With r2SCAN, we obtain for La6NO5 (space group C2/m, No. 12) a C44 of 78.6 GPa, a C55 of 78.5 GPa, a C66 of 65.6 GPa, a C15 of -17.7 GPa, a C25 of 17.6 GPa and a C35 of 0.3 GPa. With r2SCAN, we obtain for FeRh4Cu (space group P4/mmm) a C11 of 383 GPa, a C12 of 130 GPa, a C13 of 190 GPa, a C33 of 292 GPa, a C44 of 141 GPa and a C66 of 88.6 GPa. With r2SCAN, we obtain for AlMg4Rh2Si (space group P-6m2, No. 187) a C11 of 190 GPa, a C12 of 95.4 GPa, a C13 of 51.6 GPa, a C33 of 108 GPa and a C44 of 61.6 GPa. Calculations on Co6Sc5Zr (space group Cmmm, No. 65) with r2SCAN yield a C44 of 63.6 GPa, a C55 of 63.4 GPa and a C66 of 76.2 GPa. With r2SCAN, we obtain for O3SeZn (space group P2_1/c, No. 14) a C44 of 25.8 GPa, a C55 of 38.4 GPa, a C66 of 24.6 GPa, a C15 of 29.7 GPa, a C25 of 2.9 GPa and a C35 of 19.6 GPa. With r2SCAN, we obtain for Cd2P3Cl (space group C2/c) a C11 of 88.7 GPa, a C12 of 46.5 GPa, a C13 of 25.0 GPa, a C22 of 75.7 GPa, a C23 of 29.3 GPa and a C33 of 84.8 GPa. Calculations on Al6MgO10 (space group Cm, No. 8) with r2SCAN yield a C46 of -45.6 GPa. With r2SCAN+rVV10, we obtain for B2F8H6N2 (space group P-1, No. 2) a C45 of 0.6 GPa, a C46 of -4.0 GPa and a C56 of 4.9 GPa.